At the GGA-PBEsol level, the band of the symmetric Si-N stretch of NH bonded to two Si (mixed with the rock of CH3 bonded to Si; symmetric Si-C stretch of CH3 bonded to Si; one mode per cell) at the reacting site after the step N-H* + SiMe3Cl → N-SiMe2Cl* + CH4 on β-Si3N4(0001) with 6.0 NH2 and 6.0 NH per nm² (1.5 nm² cell) (remark: not checked against measurements; the product may have lower forms; less sure, as it couples to atoms that were held; rough, from few k-points) shows an infrared intensity (per cell, summed over both in-plane directions) of 160 km/mol.